* copper solute at the Σ5 (210)[001] coincidence-site-lattice symmetric tilt boundary in bcc tungsten, 1 solute atom per 0.90 nm²: GGA-PBEsol (remark: the same calculation in r2SCAN missed its lab check) minimum segregation energy over all sites, relative to a substitutional site in bulk W (negative if bound) -1.57 eV